First-principles data

Cu2HgSiS3Te (Cm), Ge substituting for Si, 1 in 4 | LDA (remark: doubtful: it includes the strain energy of another functional's geometry) | substitution energy 0.6 eV
LaAg4Zn (F-43m), substitutional Au impurity at the Ag site (Au_Ag), site fraction 1/16 | r2SCAN | substitution energy -0.6 eV
InGa5P3As3 (Pmm2), Sn substituting for As (site 1 of 2), 1 in 6 | HSE06 | substitution energy 2.0 eV
SrGaP (Pnma), Te substituting for P, 1 in 8 | WC (remark: doubtful: it includes the strain energy of another functional's geometry) | substitution energy 0.4 eV
PtN2 (Pa-3), substitutional Ga impurity at the N site (Ga_N), site fraction 1/16 | PBEsol | substitution energy 3.9 eV
MoMnFeGa (F-43m), substitutional Sn impurity at the Ga site (Sn_Ga), site fraction 1/8 | LDA (remark: doubtful: it includes the strain energy of another functional's geometry) | substitution energy 1.1 eV
Pd3Se4 (R-3m), substitutional S impurity at the Se site (S_Se) (site 1 of 2), site fraction 1/16 | TM (remark: doubtful: it includes the strain energy of another functional's geometry) | substitution energy 0.1 eV
Zr6AlC4 (P2_1/m), substitutional Cd impurity at the Al site (Cd_Al), site fraction 1/4 | HSE06 | substitution energy 1.1 eV
Mg2CdHgTe4 (I-4), substitutional P impurity at the Te site (P_Te), site fraction 1/16 | WC (remark: doubtful: it includes the strain energy of another functional's geometry) | substitution energy 1.4 eV
TaSi2 (P3212), Ir substituting for Si, 1 in 18 | HSE06 | substitution energy 1.1 eV
Sc3Cu (Pnma), substitutional Li impurity at the Cu site (Li_Cu), site fraction 1/8 | r2SCAN+rVV10 | substitution energy 1.3 eV
Si4C3Ge (Pmn21), As substituting for C (site 1 of 3), 1 in 12 | PBEsol | substitution energy 2.4 eV
Hf3TiS4Se4 (P-3m1), N substituting for S (site 2 of 2), 1 in 12 | r2SCAN+D3(BJ) (remark: doubtful) | substitution energy 1.7 eV
Ti2WRu6Al3 (P-3m1), substitutional Hf impurity at the Ti site (Hf_Ti), site fraction 1/6 | r2SCAN | substitution energy 0.2 eV
WC-type TaN, substitutional Rh impurity at the Ta site (Rh_Ta), site fraction 1/18 | r2SCAN+rVV10 | substitution energy 3.9 eV
In4Se3S (P63mc), Bi substituting for Se (site 3 of 3), 1 in 18 | LDA (remark: doubtful: it includes the strain energy of another functional's geometry) | substitution energy 2.0 eV